Calculated properties

Formula, System, Method, Remark, Distance between the film's outermost cation plane and the first electrode plane [Å], Buckling Δz of the first electrode plane [Å], QTAIM charge per unit area on the closer half of the electrode [e/nm²], Mean Bader charge on the outermost oxygen atoms of the film [e], max. height of film O above the film's terminating cation layer [Å]
(0001)-oriented wurtzite ZnO between shorted (111)-oriented rhodium electrodes, "8 cation planes thick, fcc Rh strained to fit the film, abrupt single-domain model, at the interface that the polarization points toward", r²SCAN+rVV10, not checked against measurements, 2.32, 0.07, -1.55, -1.24, -0.70
shorted metal-ferroelectric-metal structure of Pca2_1 Hf0.5Zr0.5O2(001) with W(110) as top and bottom electrodes, "8 cation planes thick, ordered alloy, bcc W strained to fit the film, abrupt single-domain model, polarization counted from cubic fluorite, with Y in place of all the outermost cations and 1/2 O removed for each outermost cation at its top interface, polarized away from the top interface, at the interface that the polarization points toward", r²SCAN+rVV10, not checked against measurements, 2.59, 0.33, 0.08, -1.26, 0.95
Cr(111)/Pca2_1-Hf0.5Zr0.5O2(111)/Cr(111) junction in short circuit, "6 cation planes thick, ordered alloy, bcc Cr strained to fit the film, abrupt single-domain model, polarization counted from cubic fluorite, at the interface that the polarization points toward", r²SCAN+rVV10, not checked against measurements; the electrode is strained by up to 6.0%, 2.41, 0.09, 0.33, -1.34, 1.05
short-circuited SrRuO3/PbTiO3/SrRuO3 (001) capacitor with a tetragonal P4mm film and SrO-terminated electrodes, "9 cation planes thick, ending in TiO2, cubic perovskite SrRuO3 strained to fit the film, abrupt single-domain model, polarity named as it started, at the interface that the polarization points toward", r²SCAN+rVV10, not checked against measurements; the film lost most of its polarization as it relaxed, 1.93, 0.01, 1.18, -1.29, 0.02